Al2BeTe3Se (space group P1, triclinic) (+3% [100] uniaxial strain) was studied in DFT-HSE06, where its calculated VBM–CBM gap equals 2.45 eV.
GaLaAsF (space group P4/nmm, tetragonal) was studied in DFT-r2SCAN, where its calculated VBM–CBM gap equals 0.00 eV.